First-principles data

According to DFT (r2SCAN), lanthanum copper oxysulfide (P4/nmm) has an incompressibility of 90 GPa. At the PET-OMat-S (machine-learned potential) level, HfTiMoPd (P4mm) shows an incompressibility of 153 GPa. According to DFT (r2SCAN), FeCuS (P4/nmm) has an incompressibility of 67 GPa. According to SevenNet-0 (machine-learned potential), W₇Ru (C2/m) has an incompressibility of 306 GPa. At the DFT (PBEsol) level, Zn2OS (I-42d) shows an incompressibility of 106 GPa. At the PET-OMat-S+D3(BJ) (machine-learned potential) level, Al7GaP3As4Sb (Pm) shows an incompressibility of 74 GPa. According to hybrid DFT (HSE06), Ca₂Rh₃In (R-3m) has an incompressibility of 107 GPa. At the MACE-MPA-0 (machine-learned potential) level, MnFeCo2Ni8 (Fmm2) shows an incompressibility of 194 GPa. According to DFT (PBEsol), Sr2ZnNAs (P21/m) has an incompressibility of 56 GPa. According to SevenNet-l3i5 (machine-learned potential), ScZrInGa (P4mm) (remark: doubtful: it relaxed to a cell whose proportions differ from the given one's by over 8%) has an incompressibility of 84 GPa. According to DFT (r2SCAN), La₂Co₃Ni (R-3m) (remark: doubtful: it relaxed to a cell whose proportions differ from the given one's by over 8%) has an incompressibility of 86 GPa. At the SevenNet-0+D3(BJ) (machine-learned potential) level, KAlSnO₄ (I-4) shows an incompressibility of 37 GPa. According to PET-OMat-S (machine-learned potential), CrPdFe2Ni2 (Imm2) (remark: not the ground state) has an incompressibility of 138 GPa. According to DFT (PBEsol), TiAgZnCd (P4mm) has an incompressibility of 109 GPa. According to PET-OMat-S (machine-learned potential), Pb₆S₃SeTe₂ (C2/m) has an incompressibility of 46 GPa. At the DFT (PBEsol) level, PbCd3Se2Te2 (Amm2) shows an incompressibility of 39 GPa. At the DFT (PBEsol) level, ZrPdGeSi (Pmn2₁) shows an incompressibility of 134 GPa. According to PET-OMat-S (machine-learned potential), Mo₂SnPb₃ (Fmm2) has an incompressibility of 95 GPa. Measurements on AlN (P63mc) find a bulk modulus of 201 GPa (ceramic, hot pressed, 1% porosity). At the AFQMC level, AlN (F-43m) shows an incompressibility of 202 GPa. At the rVV10 level, Re3S3Se2Te (Cm) shows an incompressibility of 49 GPa. According to DFT (PBEsol), Ni₈Sn (I4/mmm) has an incompressibility of 210 GPa. At the PET-OMAD-S (machine-learned potential) level, L12 yttrium trialuminide shows an incompressibility of 80 GPa. At the DFT (PBEsol) level, Y₃LiAl₂ (P4/mmm) shows an incompressibility of 48 GPa. According to hybrid DFT (HSE06), HfNb₃Si₂C₆ (P3m1) has an incompressibility of 199 GPa.